r²SCAN gives FePt3B4 [Cm] (remark: doubtful: it includes the strain energy of another functional's geometry) a formation energy of 0.1 eV/atom.

r²SCAN predicts that InSbSe3 [No. 160] (remark: doubtful: it includes the strain energy of another functional's geometry) has a formation energy of -0.5 eV/atom.